We ran r2SCAN+rVV10 on the etch step (*Si)3Si• + ClF3(g) → (*Si)3SiF + ClF2(g) (the dangling bond taking F from ClF3) on (111)-oriented silicon in which every top surface atom carries one H atom (supercell cross-section 1.15 nm²) (remark: other bonds change too) and found that its zero-point correction ΔE_ZPE to the energy of reaction from isolated reactants to isolated products is -0.03 eV.